DFT results

compound; symmetry; theory; result
C18H16N14O2Zn; P-1; r2SCAN+rVV10; "field gradient Vzz (Zn) -4.09 ×10²¹ V/m²; field gradient's asymmetry (Zn) 0.66; quadrupole coupling size (Zn) 12.1 MHz; highest NQR line (Zn) 3.38 MHz; field gradient Vzz (O) -13.4 ×10²¹ V/m²; field gradient's asymmetry (O) 0.68"
PtTa3V8; R3m, rhombohedral; DFT (r2SCAN); "mean Bader charge (Ta) 0.37 e; mean Bader charge (V) 0.09 e; mean Bader charge (Pt) -1.84 e"
AsCu4Ge3La2; P4mm, tetragonal; DFT (r2SCAN); "nearest neighbours (Cu–Ge) 2.43 Å; nearest neighbours (Cu–As) 2.51 Å; nearest neighbours (La–As) 3.24 Å; nearest neighbours (La–Ge) 3.24 Å"
LaTi4N6; Cmcm; DFT (r2SCAN); "states at the Fermi level per eV per atom of its element (La 5d) 0.083; states at the Fermi level per eV per atom of its element (La 4f) 0.065; states at the Fermi level per eV per atom of its element (Ti 3d) 0.45; states at the Fermi level per eV per atom of its element (N 2p) 0.060"